Calculated properties

A Sb dopant on a Sn site in orthorhombic magnesium tin oxide (MgSn2O5) in Cmcm, No. 63 was studied in r2SCAN with HSE06 band edges (remark: further charges may be stable), where its number of unpaired electrons (q = +1) equals 0.00 and its number of unpaired electrons (q = 0) equals 1.

Nb on Pd's site in Nb2Pd3Se8 in Pbam (site 4g at 0.14 0.28 0) was studied in r2SCAN with HSE06 band edges, where its number of unpaired electrons (q = +2) equals 1, its number of unpaired electrons (q = +1) equals 0.00 and its number of unpaired electrons (q = 0) equals 1.

Within r2SCAN+rVV10 with HSE06 band edges, N on S's site in stibnite Sb2S3 in Pnma (site 4c at 0.38 0.25 0.56) is found to have a number of unpaired electrons (q = +3) of 2, a number of unpaired electrons (q = +2) of 1, a number of unpaired electrons (q = +1) of 0.00 and a number of unpaired electrons (q = -1) of 0.00.

An As-on-Ga antisite defect in cubic Ga4Sb3As in P-43m, No. 215 was studied in r2SCAN+rVV10 with HSE06 band edges (remark: further charges may be stable), where its number of unpaired electrons (q = +1) equals 1 and its number of unpaired electrons (q = 0) equals 0.00.

A Zr dopant on a La site in orthorhombic lanthanum magnesium zinc telluride (La2MgZnTe5) in Cmc21, No. 36 (4a (0, 0.13, 0.38)) was studied in r2SCAN+rVV10 with HSE06 band edges, where its number of unpaired electrons (q = +1) equals 0.00 and its number of unpaired electrons (q = 0) equals 1.

Within r2SCAN with HSE06 band edges, interstitial H in Mg3HgS4 in Pmn21 is found to have a number of unpaired electrons (q = +1) of 0.00, a number of unpaired electrons (q = 0) of 1 and a number of unpaired electrons (q = -1) of 0.00.

A B-on-S antisite defect in rhombohedral NaBS2 in R-3c, No. 167 (on the 18e position, fractional coordinates 0.88, 0, 0.25) was studied in r2SCAN with HSE06 band edges, where its number of unpaired electrons (q = +2) equals 1, its number of unpaired electrons (q = +1) equals 0.00, its number of unpaired electrons (q = 0) equals 1, its number of unpaired electrons (q = -1) equals 0.00 and its number of unpaired electrons (q = -2) equals 1.

A native O interstitial in orthorhombic magnesium aluminum oxide (MgAl2O4) in Cmcm, No. 63 was studied in r2SCAN with HSE06 band edges (remark: further charges may be stable), where its number of unpaired electrons (q = 0) equals 0.00, its number of unpaired electrons (q = -1) equals 1 and its number of unpaired electrons (q = -2) equals 0.00.